First-principles data

| compound | symmetry | system | functional | remark | result |
|---|---|---|---|---|---|
| tetragonal AgCd2GaO4 | I-42m | hole carriers | HSE06 + SOC | - | S at carrier concentration 1e+18 cm⁻³ and T = 900 K 256 uV/K; S at carrier concentration 1e+19 cm⁻³ and T = 900 K 632 uV/K; S at carrier concentration 1e+20 cm⁻³ and T = 900 K 443 uV/K; S at carrier concentration 1e+21 cm⁻³ and T = 900 K 243 uV/K |
| NaCl-type thulium phosphide | - | n-type conduction | r²SCAN + SOC | The undoped crystal's own electrons and holes change the coefficient by 10 μV/K or more up to 10²⁰ per cm³ at 300 K, up to 10²¹ at 600 K and up to 10²¹ at 900 K, and the second set's often at heavier doping and lower temperature too. Those values hang on the overlap, and on giving electrons and holes the same relaxation time. r2SCAN can close a real gap. In the DFT code and without spin-orbit coupling, HSE06 gives these bands no gap | S at carrier concentration 1e+18 cm⁻³ and T = 900 K -13 uV/K; S at carrier concentration 1e+19 cm⁻³ and T = 900 K -14 uV/K; S at carrier concentration 1e+20 cm⁻³ and T = 900 K -17 uV/K; S at carrier concentration 1e+21 cm⁻³ and T = 900 K -35 uV/K |
| orthorhombic GaGeF5 | Immm | n-type conduction | HSE06 + SOC | - | S at carrier concentration 1e+18 cm⁻³ and T = 900 K -682 uV/K; S at carrier concentration 1e+19 cm⁻³ and T = 900 K -484 uV/K; S at carrier concentration 1e+20 cm⁻³ and T = 900 K -289 uV/K; S at carrier concentration 1e+21 cm⁻³ and T = 900 K -111 uV/K |
| HgZnSe2 | Pna21 | electrons | HSE06 + SOC | - | S at carrier concentration 1e+18 cm⁻³ and T = 900 K -330 uV/K; S at carrier concentration 1e+19 cm⁻³ and T = 900 K -156 uV/K |
| Tl2WO4 | P-3m1 | electrons | r²SCAN + SOC | - | S at carrier concentration 1e+18 cm⁻³ and T = 900 K -754 uV/K; S at carrier concentration 1e+19 cm⁻³ and T = 900 K -556 uV/K; S at carrier concentration 1e+20 cm⁻³ and T = 900 K -357 uV/K; S at carrier concentration 1e+21 cm⁻³ and T = 900 K -159 uV/K |
| orthorhombic YSeS | Immm | n-type conduction | HSE06 + SOC | - | S at carrier concentration 1e+18 cm⁻³ and T = 900 K -686 uV/K; S at carrier concentration 1e+19 cm⁻³ and T = 900 K -495 uV/K; S at carrier concentration 1e+20 cm⁻³ and T = 900 K -297 uV/K; S at carrier concentration 1e+21 cm⁻³ and T = 900 K -97 uV/K |
| rhombohedral HfNi3 | R-3m | hole carriers | r²SCAN + SOC | The undoped crystal's own electrons and holes change the coefficient by 10 μV/K or more up to 10²¹ per cm³ at 300 K, up to 10²¹ at 600 K and up to 10²¹ at 900 K, and the second set's often at heavier doping and lower temperature too. Those values, of which some even have their sign reversed, hang on the overlap, and on giving electrons and holes the same relaxation time. HSE06 gives these bands no gap | S at carrier concentration 1e+18 cm⁻³ and T = 900 K -5 uV/K; S at carrier concentration 1e+19 cm⁻³ and T = 900 K -5 uV/K; S at carrier concentration 1e+20 cm⁻³ and T = 900 K -4 uV/K; S at carrier concentration 1e+21 cm⁻³ and T = 900 K 10 uV/K |
| orthorhombic ordered Sr2.5Ca0.5AlO4F | Fmm2 | hole carriers | HSE06 + SOC | - | S at carrier concentration 1e+18 cm⁻³ and T = 900 K 783 uV/K; S at carrier concentration 1e+19 cm⁻³ and T = 900 K 584 uV/K; S at carrier concentration 1e+20 cm⁻³ and T = 900 K 386 uV/K; S at carrier concentration 1e+21 cm⁻³ and T = 900 K 190 uV/K |
| orthorhombic ZnGaAlO4 | Imma | n-type conduction | HSE06 + SOC | - | S at carrier concentration 1e+18 cm⁻³ and T = 900 K -491 uV/K; S at carrier concentration 1e+19 cm⁻³ and T = 900 K -295 uV/K; S at carrier concentration 1e+20 cm⁻³ and T = 900 K -122 uV/K |
| orthorhombic barium tungstate (BaWO4) | Cmcm | hole carriers | HSE06 + SOC | - | S at carrier concentration 1e+18 cm⁻³ and T = 900 K 874 uV/K; S at carrier concentration 1e+19 cm⁻³ and T = 900 K 676 uV/K; S at carrier concentration 1e+20 cm⁻³ and T = 900 K 478 uV/K; S at carrier concentration 1e+21 cm⁻³ and T = 900 K 280 uV/K |
| monoclinic Sr5Si2N6 | C2/c | hole carriers | HSE06 + SOC | - | S at carrier concentration 1e+18 cm⁻³ and T = 900 K 707 uV/K; S at carrier concentration 1e+19 cm⁻³ and T = 900 K 508 uV/K; S at carrier concentration 1e+20 cm⁻³ and T = 900 K 312 uV/K; S at carrier concentration 1e+21 cm⁻³ and T = 900 K 130 uV/K |
| rhombohedral LiDyS2 | R-3m | hole carriers | r²SCAN + SOC | - | S at carrier concentration 1e+18 cm⁻³ and T = 900 K 712 uV/K; S at carrier concentration 1e+19 cm⁻³ and T = 900 K 514 uV/K; S at carrier concentration 1e+20 cm⁻³ and T = 900 K 319 uV/K; S at carrier concentration 1e+21 cm⁻³ and T = 900 K 153 uV/K |
| monoclinic AgScF4 | P2_1/c | n-type conduction | r²SCAN + SOC | - | S at carrier concentration 1e+18 cm⁻³ and T = 900 K -580 uV/K; S at carrier concentration 1e+19 cm⁻³ and T = 900 K -383 uV/K; S at carrier concentration 1e+20 cm⁻³ and T = 900 K -195 uV/K; S at carrier concentration 1e+21 cm⁻³ and T = 900 K -61 uV/K |
| cubic BaF2 | Fm-3m | electrons | HSE06 + SOC | - | S at carrier concentration 1e+18 cm⁻³ and T = 900 K -556 uV/K; S at carrier concentration 1e+19 cm⁻³ and T = 900 K -360 uV/K; S at carrier concentration 1e+20 cm⁻³ and T = 900 K -181 uV/K; S at carrier concentration 1e+21 cm⁻³ and T = 900 K -112 uV/K |
| Y4N2SeS2 | C2/m | holes | HSE06 + SOC | - | S at carrier concentration 1e+18 cm⁻³ and T = 900 K 633 uV/K; S at carrier concentration 1e+19 cm⁻³ and T = 900 K 436 uV/K; S at carrier concentration 1e+20 cm⁻³ and T = 900 K 243 uV/K; S at carrier concentration 1e+21 cm⁻³ and T = 900 K 78 uV/K |
| triclinic TlC6OF5 | P-1 | hole carriers | HSE06 + SOC | The holes are so heavy that they may hop rather than move in bands, which the calculation assumes | S at carrier concentration 1e+18 cm⁻³ and T = 900 K 760 uV/K; S at carrier concentration 1e+19 cm⁻³ and T = 900 K 562 uV/K; S at carrier concentration 1e+20 cm⁻³ and T = 900 K 363 uV/K; S at carrier concentration 1e+21 cm⁻³ and T = 900 K 164 uV/K |
| rhombohedral Sr3InRhO6 | R-3c | n-type conduction | HSE06 + SOC | - | S at carrier concentration 1e+18 cm⁻³ and T = 900 K -529 uV/K; S at carrier concentration 1e+19 cm⁻³ and T = 900 K -333 uV/K; S at carrier concentration 1e+20 cm⁻³ and T = 900 K -154 uV/K |
| tetragonal CuMg2InS4 | I-42m | hole carriers | HSE06 + SOC | - | S at carrier concentration 1e+18 cm⁻³ and T = 900 K 816 uV/K; S at carrier concentration 1e+19 cm⁻³ and T = 900 K 617 uV/K; S at carrier concentration 1e+20 cm⁻³ and T = 900 K 419 uV/K; S at carrier concentration 1e+21 cm⁻³ and T = 900 K 224 uV/K |
| orthorhombic strontium tellurate (SrTeO4) | Pbcn | hole carriers | HSE06 + SOC | - | S at carrier concentration 1e+18 cm⁻³ and T = 900 K 838 uV/K; S at carrier concentration 1e+19 cm⁻³ and T = 900 K 640 uV/K; S at carrier concentration 1e+20 cm⁻³ and T = 900 K 442 uV/K; S at carrier concentration 1e+21 cm⁻³ and T = 900 K 243 uV/K |
| orthorhombic ordered Sn0.5Ge0.5S | Pmc2_1 | n-type conduction | r²SCAN + SOC | The undoped crystal's own electrons and holes change the coefficient by 10 μV/K or more up to 10¹⁸ per cm³ at 900 K, and the second set's often at heavier doping and lower temperature too. Those values hang on the gap, and on giving electrons and holes the same relaxation time. r2SCAN usually makes a gap too narrow. HSE06 gives these bands a gap of 1.28 eV | S at carrier concentration 1e+18 cm⁻³ and T = 900 K -628 uV/K; S at carrier concentration 1e+19 cm⁻³ and T = 900 K -447 uV/K; S at carrier concentration 1e+20 cm⁻³ and T = 900 K -258 uV/K; S at carrier concentration 1e+21 cm⁻³ and T = 900 K -116 uV/K |
| orthorhombic Sr2MgSb2 | Cmc2_1 | n-type conduction | r²SCAN + SOC | - | S at carrier concentration 1e+18 cm⁻³ and T = 900 K -527 uV/K; S at carrier concentration 1e+19 cm⁻³ and T = 900 K -338 uV/K; S at carrier concentration 1e+20 cm⁻³ and T = 900 K -161 uV/K |
| SrAl2O4 | C2 | holes | HSE06 + SOC | The holes are so heavy that they may hop rather than move in bands, which the calculation assumes | S at carrier concentration 1e+18 cm⁻³ and T = 900 K 876 uV/K; S at carrier concentration 1e+19 cm⁻³ and T = 900 K 678 uV/K; S at carrier concentration 1e+20 cm⁻³ and T = 900 K 479 uV/K; S at carrier concentration 1e+21 cm⁻³ and T = 900 K 281 uV/K |
| trigonal LaInTeO6 | P312 | n-type conduction | r²SCAN + SOC | - | S at carrier concentration 1e+18 cm⁻³ and T = 900 K -555 uV/K; S at carrier concentration 1e+19 cm⁻³ and T = 900 K -358 uV/K; S at carrier concentration 1e+20 cm⁻³ and T = 900 K -173 uV/K |
| cinnabar mercury telluride | - | hole carriers | HSE06 + SOC | - | S at carrier concentration 1e+18 cm⁻³ and T = 900 K 336 uV/K; S at carrier concentration 1e+19 cm⁻³ and T = 900 K 465 uV/K; S at carrier concentration 1e+20 cm⁻³ and T = 900 K 274 uV/K; S at carrier concentration 1e+21 cm⁻³ and T = 900 K 109 uV/K |